First-principles data

compound & space group & case & functional & enthalpy relative to the P-4m2 phase [meV per atom] \\
\hline
AlTaO4 (aluminium tantalate) & P2/c, no. 13 & at 3 GPa & SevenNet-0+D3(BJ) (machine-learned potential) & -219.3 \\
SiZrO4 & P21/c & at 3 GPa & PBEsol & -307.1 \\